First-principles data

GGA-PBE gives RbSe4I (space group No. 216) a computed energy band gap of 0.0 eV.
GGA-PBEsol predicts that ordered Si0.5Ge0.5O2 (space group No. 109) has an atomic volume of 9 A^3/atom.
GGA-PBE predicts that Hf2Ta5N7 (space group C2/m) has an atomic volume of 11 A^3/atom.
GGA-PBE gives Ir2NiCu (space group P-6m2) (on the lattice of Co2NiCu) a basal-plane ρλ of 5.456 10⁻¹⁶ Ω m² and a ρ_0λ along c of 8.398 10⁻¹⁶ Ω m².
GGA-PBE gives CdCoF4 (space group Cmmm) a highest spin moment of any atom of 2.853 μB.
LDA predicts that the strontium titanium tin oxide Sr2TiSnO6 (space group No. 87) (using the Sr2HfSnO6 cell parameters) (remark: doubtful) has a direction-averaged hole mass m_h (harmonic mean) of 1.820 m_e.
GGA-PBE gives epsilon-niobium(III) nitride (relaxed from P63/mmc) a DOS near E_F (about ±0.2 eV) of 0.598 states/eV per atom.
WC predicts that Ba2ZrTiO6 (space group P4/mmm) (-1.5% biaxial strain in the (110) plane) has a computed lowest direct bandgap of 2.268 eV.